First-principles data

crystal; symmetry; system; theory; remark; result; measured
SrCo2PAs; I4mm; Rh substituting for Co, 1 in 10; PBEsol+DMFT; -; "largest paramagnetic-state d-shell local moment at long times 0.281 μB; largest instantaneous d-shell magnetic moment 1.414 μB"; -
Mn₂Fe₂Co₃; I4/mmm; (001) face, 9.9 Å thick; MEAM (force field); -; surface energy σ 1.89 J m-2; -
Hf₃Zr₃GaSb₂; P-62m; (10-10) face, 13.0 Å thick; r2SCAN meta-GGA; -; "avg. NN distance rNN 2.825 Å; separation of the film's two opposite outermost atomic planes 11.26 Å; separation of the closest pair of atoms 2.675 Å"; -
Cd₄Hg₄S₅Te₃; Pm; -; HSE06 hybrid DFT; -; computed energy gap between occupied and unoccupied states 0.029 eV; -
LiBaInCl6; P312; -; HSE06 hybrid DFT; -; "computed maximum gap around the Fermi energy 5.175 eV; computed energy gap between occupied and unoccupied states 5.175 eV"; -
Ca₂Mn₃ReO₁₆; Cm; -; r2SCAN+D3(BJ); -; "average distance d_avg from Mn to the 4 nearest atoms 1.593 Å; average distance d_avg from Re to the 4 nearest atoms 1.724 Å"; -
Pd₂InSb; P2₁/c; (001) face, 15.4 Å thick; DFT (PBEsol); -; surface energy σ 1.31 J m-2; -
ScOBr; Pmmn; sheet, 3 layers; HSEsol; -; ionization potential 8.09 eV; -
TaNbGe; Pnma; (001) face, 12.7 Å thick; HSE06 hybrid DFT; -; computed band gap 0.00 eV; -
MgHg₃Te₄; R3m; (11-20) face, 4.6 Å thick; DFT (PBEsol); -; ionization potential 5.20 eV; -
tetragonal SrCuO₂; -; -; r2SCAN+D3(BJ); -; D(E) averaged from about 0.4 eV below to about 0.4 eV above EF 0.178 states/eV per atom; -
K₃NbSe₂Te₂; Fmm2; -; optPBE-vdW; doubtful: it includes the strain energy of another functional's geometry; enthalpy of formation -1.02 eV/atom; -
Fe₅Pt₄Ni₄; P-1; Mo substitutional on Fe (next to 4 Fe, 3 Ni and 5 Pt), substituted fraction x = 1/10; r2SCAN meta-GGA; doubtful; substitution energy 0.68 eV; -
AcFI₂; -; two-dimensional (2D) nanosheet; r2SCAN+D4; -; EA 3.07 eV; -
LiLa₂TaO₆; R-3; -; DFT (PBEsol); -; "a-axis length 5.665 Å; unit cell dimension c 13.41 Å; theoretical density 7.506 g/cc; avg. NN distance rNN 2.066 Å; separation of the closest pair of atoms 1.979 Å"; -
hexagonal ZrO; -; Lu substitutional on Zr (6-fold site), substituted fraction x = 1/18; DFT (PBEsol); -; D(E) averaged from about 0.4 eV below to about 0.4 eV above EF 0.110 states/eV per atom; -
Sc₂HfN₃; P-3m1; C substitutional on N (next to 3 Hf and 3 Sc), substituted fraction x = 1/12; HSE06 hybrid DFT; -; D(E) averaged from about 0.4 eV below to about 0.4 eV above EF 0.130 states/eV per atom; -
La2Ni4P3; I-4m2; -; MACE-MPA-0 (machine-learned potential); -; "elastic tensor component C44 46.99 GPa; Hill-averaged Poisson ratio 0.316; vL (polycrystal) 5.292 km/s; transverse sound velocity vt of the polycrystalline aggregate 2.743 km/s; elastic Debye temperature θD 358.7 K"; -
A15 Nb₃Ir; -; Ga substitutional on Ir, substituted fraction x = 1/8; vdW-DF2; -; D(E) averaged from about 0.4 eV below to about 0.4 eV above EF 0.843 states/eV per atom; -
Y2Rh2Au; P4/mbm; -; HSE06 hybrid DFT; doubtful: it includes the strain energy of another functional's geometry; enthalpy of formation -0.94 eV/atom; -
AlN; R3m; neutral N vacancy (site 1 of 5), 70-atom cell; HSE06 hybrid DFT; -; "computed maximum gap around the Fermi energy 3.198 eV; computed energy gap between occupied and unoccupied states 0.940 eV; net spin magnetization integrated over the cell 1 μB; maximum atom-resolved spin moment 0.067 μB"; AlN (phase not stated): band gap 6.08 eV (2 K, strain-free, from free exciton energies)
LaBiTe; Pnma; (100) face, 12.0 Å thick; DFT (PBEsol); -; work function 4.34 eV; -
HfGe₅N₈; R-3m; P substitutional on N (next to 4 Ge), substituted fraction x = 1/16; DFT (PBEsol); -; substitution energy 1.92 eV; -
Co₁₀MoWSi₈; I4/mmm; -; r2SCAN meta-GGA; -; net magnetization 0.42 Bohr magnetons per atom; -